Computed values

2H-WS2 (space group P63/mmc) with Mn replacing 4.17% of the W atoms (7.7×10²⁰ cm⁻³), bulk, neutral dopants in a periodic supercell, pristine r2SCAN+rVV10 lattice constants, C2v site symmetry, SOC neglected by r2SCAN on r2SCAN+rVV10 geometries (remark: not checked against measurements; another form is close in energy, and other methods may prefer it; the valence band edge is ill-defined) => dopant-induced shift ΔE of the lowest-lying sublevel of the majority-spin valence-band edge -0.279 eV, spectral weight, lowest split VBM level (majority spin) 49 %, dopant-induced shift ΔE of the second-lowest sublevel of the majority-spin valence-band edge 0.160 eV, spectral weight of the 2nd-lowest sublevel of the split VB edge for majority spin 29 %, majority-spin doping shift of the third-lowest VBM split level 0.470 eV, majority-spin spectral weight of the third-lowest level of the split top of the valence band 18 %
InGaZnO4 (space group R3m) doped with 1.4×10²¹ cm⁻³ Ta on 11.1% of the Zn sites, crystal with separate Ga and Zn layers, neutral dopants in a periodic supercell, undoped r2SCAN lattice parameters, Cs site symmetry, without SOC by HSE06 on r2SCAN geometries (remark: not checked against measurements; another form is close in energy, and other methods may prefer it) => dopant-induced shift ΔE of the lowest-lying sublevel of the majority-spin valence-band edge -0.639 eV, spectral weight, lowest split VBM level (majority spin) 7 %, dopant-induced shift ΔE of the second-lowest sublevel of the majority-spin valence-band edge -0.189 eV, spectral weight of the 2nd-lowest sublevel of the split VB edge for majority spin 54 %
4H-SiC:S (P63mc, [S] = 3.0×10²¹ cm⁻³, 6.25% of Si sites), r2SCAN cell dimensions of the dopant-free crystal, periodic neutral dopants, k site 4-fold coordinated by C, local point group m, spin-orbit effects excluded by r²SCAN (remark: not checked against measurements) => doping-induced shift of the lowest VBM-derived level -0.074 eV, weight of the lowest split VBM level in the spectral function 44 %, energy of the second-lowest VBM-derived level in the doped crystal relative to the undoped VBM 0.156 eV, spectral weight (SW) of the second lowest of the levels split from the top of the valence band 35 %
rhombohedral (R3m) InGaZnO4 in which 6.25% of the Ga is replaced by B ([B] = 7.7×10²⁰ cm⁻³), crystal with separate Ga and Zn layers, neutral dopants in a periodic supercell, undoped r2SCAN lattice parameters, Cs site symmetry, without SOC by r²SCAN (remark: not checked against measurements; the valence band edge is ill-defined) => doping-induced shift of the lowest VBM-derived level -0.149 eV, weight of the lowest split VBM level in the spectral function 58 %, energy of the second-lowest VBM-derived level in the doped crystal relative to the undoped VBM 0.253 eV, spectral weight (SW) of the second lowest of the levels split from the top of the valence band 32 %
3C-SiC (space group F-43m) doped with 1.5×10²¹ cm⁻³ Tl occupying 3.12% of the C sites, periodic dopants in the neutral charge state, lattice vectors of the r2SCAN-relaxed undoped host, spin-orbit effects omitted by HSE06 on r2SCAN geometries (remark: not checked against measurements) => dopant-induced shift ΔE of the lowest-lying sublevel of the majority-spin valence-band edge -0.297 eV, spectral weight, lowest split VBM level (majority spin) 81 %, dopant-induced shift ΔE of the second-lowest sublevel of the majority-spin valence-band edge 1.774 eV, spectral weight of the 2nd-lowest sublevel of the split VB edge for majority spin 14 %
heavily Bi-doped diamond (Fd-3m, doping concentration 1.4 × 10²¹ cm⁻³, 0.781% of C lattice sites), periodic dopants in the neutral charge state, lattice vectors of the r2SCAN-relaxed undoped host, spin-orbit effects omitted by LAK on r2SCAN geometries (remark: not checked against measurements; its carriers are neither clearly free nor bound) => shift due to doping of the lowest-energy minority-spin level arising from the splitting of the valence band maximum (VBM) -0.708 eV, share of the valence-band-edge spectral weight in its lowest-energy split component (minority spin) 24 %, doping-induced shift of the second-lowest level of the split valence band edge (minority spin) 0.266 eV, spectral weight of the second-lowest minority-spin level derived from the valence-band edge 72 %
2H-MoTe2 (P63/mmc) with N on 1% of the Te sites (2.6×10²⁰ cm⁻³), bulk layered crystal, periodic array of neutral dopants, at the undoped r2SCAN+rVV10 lattice, no spin-orbit coupling by r2SCAN on r2SCAN+rVV10 geometries (remark: not checked against measurements; its carriers are neither clearly free nor bound; the valence band edge is ill-defined) => shift due to doping of the lowest-energy minority-spin level arising from the splitting of the valence band maximum (VBM) -0.119 eV, share of the valence-band-edge spectral weight in its lowest-energy split component (minority spin) 54 %, doping-induced shift of the second-lowest level of the split valence band edge (minority spin) 0.266 eV, spectral weight of the second-lowest minority-spin level derived from the valence-band edge 38 %
Zn2SnO4 (P4122) with 25% of the Sn sites occupied by Ge (3.1×10²¹ cm⁻³), periodic dopants in the neutral charge state, lattice vectors of the r2SCAN-relaxed undoped host, spin-orbit effects omitted by TASK on r2SCAN geometries (remark: not checked against measurements) => doping-induced shift of the lowest VBM-derived level -0.030 eV, weight of the lowest split VBM level in the spectral function 20 %, energy of the second-lowest VBM-derived level in the doped crystal relative to the undoped VBM 0.028 eV, spectral weight (SW) of the second lowest of the levels split from the top of the valence band 51 %, doping-induced shift of the third-lowest split valence band edge level 0.090 eV, third-lowest split VB-edge level spectral weight 26 %